Fe$_{3}$Co$_{2}$NiSn$_{6}$ (Cmmm, No. 65)
functional: LDA
remark: doubtful: it includes the strain energy of another functional's geometry
mixing enthalpy with respect to P6/mmm FeCoSn$_{2}$ and P6/mmm FeNiSn$_{2}$: -1.213 meV atom⁻¹